Computed values

clean Ir(111), ordered monolayer of the amine C10H6F17N (R-NH2 → RNH2*, R = 1H,1H,2H,2H-perfluorodecyl); optB88-vdW on rev-vdW-DF2 geometries (remark: not checked against measurements; a thicker slab probably binds a little more strongly; a small difference, which magnifies errors); differential reaction energy per molecule from 2.24 to 2.62 molecules/nm² (negative = favorable): -2.5 eV; differential reaction energy per molecule from 2.62 to 3.14 molecules/nm² (negative = favorable): -1.8 eV
clean Ni(111), ordered monolayer of the phosphonic acid C11H25O4P (R-PO(OH)2 → RPO3H* + ½ H2, R = 11-hydroxyundecyl); rev-vdW-DF2 (remark: not checked against measurements; a small difference, which magnifies errors); differential reaction energy per molecule from 3.21 to 3.85 molecules/nm² (negative = favorable): -1.9 eV; differential reaction energy per molecule from 3.85 to 4.81 molecules/nm² (negative = favorable): -2.9 eV
bare (10-10) surface of AlN, ordered monolayer of the thiol C11H24S (R-SH → RS* + H*, R = undecyl, H* on a surface anion); rev-vdW-DF2 (remark: not checked against measurements; a small difference, which magnifies errors); differential reaction energy per molecule from 2.59 to 3.24 molecules/nm² (negative = favorable): -4.0 eV; differential reaction energy per molecule from 3.24 to 4.32 molecules/nm² (negative = favorable): -3.6 eV
clean Au(111), ordered monolayer of the amine C12H27N (R-NH2 → RNH2*, R = dodecyl); optB88-vdW on rev-vdW-DF2 geometries (remark: not checked against measurements; without the herringbone reconstruction; a small difference, which magnifies errors); differential reaction energy per molecule from 3.92 to 4.58 molecules/nm² (negative = favorable): -1.6 eV
pristine (10-10) surface of wurtzite ZnO, ordered monolayer of the carboxylic acid C5H10O2 (R-COOH → RCOO* + H*, R = butyl, H* on a surface anion); BEEF-vdW on rev-vdW-DF2 geometries (remark: not checked against measurements; a small difference, which magnifies errors); differential reaction energy per molecule from 2.98 to 3.98 molecules/nm² (negative = favorable): -1.2 eV; differential reaction energy per molecule from 3.98 to 4.47 molecules/nm² (negative = favorable): -1.0 eV
β-Mo2N, clean (001) surface, ordered monolayer of the thiol C12H26S (R-SH → RS* + ½ H2, R = dodecyl); optB88-vdW on rev-vdW-DF2 geometries (remark: not checked against measurements; r2SCAN+rVV10's magnetism here may be an artefact; the uncoated surface has a lower, rebuilt form; a small difference, which magnifies errors); differential reaction energy per molecule from 3.69 to 5.54 molecules/nm² (negative = favorable): -3.3 eV
bare α-Al2O3(1-102), ordered monolayer of the phosphonic acid C18H39O3P (R-PO(OH)2 → RPO3H* + H*, R = octadecyl, H* on a surface anion); optB88-vdW on rev-vdW-DF2 geometries (remark: not checked against measurements; a small difference, which magnifies errors; at one density or more, protons moved, so the layer isn't quite the equation's product); differential reaction energy per molecule from 2.74 to 4.11 molecules/nm² (negative = favorable): -6.6 eV
clean Cu(100), ordered monolayer of the alkyne C8H6 (R-C≡CH → RCC* + ½ H2, R = phenyl); optB88-vdW on rev-vdW-DF2 geometries (remark: not checked against measurements; a small difference, which magnifies errors); differential reaction energy per molecule from 3.94 to 4.51 molecules/nm² (negative = favorable): -1.4 eV; differential reaction energy per molecule from 4.51 to 5.26 molecules/nm² (negative = favorable): -0.3 eV
clean (001) surface of monoclinic ZrO2, ordered monolayer of the amine C8H19N (R-NH2 → RNH2*, R = octyl); r²SCAN+rVV10 on rev-vdW-DF2 geometries (remark: not checked against measurements; the surface may rebuild to a lower form; a small difference, which magnifies errors; at one density or more, includes a rearrangement of the surface); differential reaction energy per molecule from 2.48 to 3.73 molecules/nm² (negative = favorable): -1.9 eV
bare (110) surface of RuO2, ordered monolayer of the phosphonic acid C8H19O3P (R-PO(OH)2 → RPO3H* + H*, R = octyl, H* on a surface anion); optB88-vdW on rev-vdW-DF2 geometries (remark: not checked against measurements; r2SCAN+rVV10's magnetism here may be an artefact; a small difference, which magnifies errors; at one density or more, without spin, though the layer may be magnetic); differential reaction energy per molecule from 2.55 to 3.40 molecules/nm² (negative = favorable): -2.5 eV
bare (10-10) surface of GaN, ordered monolayer of the phosphonic acid C8H19O3P (R-PO(OH)2 → RPO3H* + H*, R = octyl, H* on a surface anion); optB88-vdW on rev-vdW-DF2 geometries (remark: not checked against measurements; a small difference, which magnifies errors; at one density or more, protons moved, so the layer isn't quite the equation's product); differential reaction energy per molecule from 2.43 to 3.04 molecules/nm² (negative = favorable): -6.5 eV; differential reaction energy per molecule from 3.04 to 4.06 molecules/nm² (negative = favorable): -2.8 eV
bare TiC(100), ordered monolayer of the phosphonic acid C4H11O3P (R-PO(OH)2 → RPO3H* + ½ H2, R = butyl); optB88-vdW on rev-vdW-DF2 geometries (remark: not checked against measurements; a small difference, which magnifies errors); differential reaction energy per molecule from 3.06 to 3.57 molecules/nm² (negative = favorable): -2.6 eV; differential reaction energy per molecule from 3.57 to 4.29 molecules/nm² (negative = favorable): -2.3 eV
clean Ta(110), ordered monolayer of the alkyne C6H10 (R-C≡CH → RCC* + ½ H2, R = butyl); rev-vdW-DF2 (remark: not checked against measurements; a small difference, which magnifies errors); differential reaction energy per molecule from 3.72 to 4.35 molecules/nm² (negative = favorable): -4.4 eV; differential reaction energy per molecule from 4.35 to 5.21 molecules/nm² (negative = favorable): -3.0 eV
clean Al(111), ordered monolayer of the carboxylic acid C11H5F17O2 (R-COOH → RCOO* + ½ H2, R = 1H,1H,2H,2H-perfluorodecyl); r²SCAN+rVV10 on rev-vdW-DF2 geometries (remark: not checked against measurements; a thicker slab binds a little more weakly; a small difference, which magnifies errors); differential reaction energy per molecule from 2.42 to 2.90 molecules/nm² (negative = favorable): -2.9 eV; differential reaction energy per molecule from 2.90 to 3.63 molecules/nm² (negative = favorable): -3.0 eV
bare Rh(111), ordered monolayer of the sulfonic acid C8H18O3S (R-SO3H → RSO3* + ½ H2, R = octyl); r²SCAN+rVV10 on rev-vdW-DF2 geometries (remark: not checked against measurements; a small difference, which magnifies errors); differential reaction energy per molecule from 3.22 to 4.02 molecules/nm² (negative = favorable): -2.3 eV; differential reaction energy per molecule from 4.02 to 4.60 molecules/nm² (negative = favorable): -2.0 eV
clean Ru(0001), ordered monolayer of the sulfonic acid C10H5F17O3S (R-SO3H → RSO3* + ½ H2, R = 1H,1H,2H,2H-perfluorodecyl); rev-vdW-DF2 (remark: not checked against measurements; a small difference, which magnifies errors); differential reaction energy per molecule from 2.27 to 2.65 molecules/nm² (negative = favorable): -3.5 eV; differential reaction energy per molecule from 2.65 to 3.17 molecules/nm² (negative = favorable): -2.7 eV
β-Si3N4(0001) with 6.0 OH and 6.0 NH per nm², ordered monolayer of the silanetriol C11H27NO3Si (O-H* + R-Si(OH)3 → O-Si(OH)2R* + H2O, R = 11-aminoundecyl); BEEF-vdW on rev-vdW-DF2 geometries (remark: not checked against measurements; the silanes aren't cross-linked; the uncoated surface has a lower, rebuilt form; a small difference, which magnifies errors); differential reaction energy per molecule from 2.00 to 4.00 molecules/nm² (negative = favorable): -0.3 eV
clean Ag(111), ordered monolayer of the phosphonic acid C2H7O3P (R-PO(OH)2 → RPO3H* + ½ H2, R = ethyl); r²SCAN+rVV10 on rev-vdW-DF2 geometries (remark: not checked against measurements; a small difference, which magnifies errors); differential reaction energy per molecule from 3.47 to 3.97 molecules/nm² (negative = favorable): -1.9 eV; differential reaction energy per molecule from 3.97 to 4.63 molecules/nm² (negative = favorable): -0.9 eV
bare rutile TiO2(110), ordered monolayer of the sulfonic acid C12H26O3S (R-SO3H → RSO3* + H*, R = dodecyl, H* on a surface anion); optB88-vdW on rev-vdW-DF2 geometries (remark: not checked against measurements; sensitive to the slab's thickness; a small difference, which magnifies errors; at one density or more, not every molecule is bonded to the surface; at one density or more, protons moved, so the layer isn't quite the equation's product); differential reaction energy per molecule from 3.49 to 5.23 molecules/nm² (negative = favorable): -2.1 eV